Calculated properties

Compound, Space group, Method, Result
La2MnIr3Sb4, P-4m2, r2SCAN, mean La Bader volume 22.5 Å3; mean Mn Bader volume 14.6 Å3; mean Ir Bader volume 24.6 Å3; mean Sb Bader volume 22.3 Å3
Fr2PoSe2, Cmc21, r²SCAN+rVV10, mean Fr Bader volume 44.2 Å3; mean Po Bader volume 41.2 Å3; mean Se Bader volume 42.9 Å3